DFT results

[DFT (r2SCAN)] As1 Li2 P1 Zn2 (R3m, No. 160), (11-20) face, 6.2 Å film (remark: doubtful: it includes the strain energy of another functional's geometry): surface energy σ = 0.64 J/m^2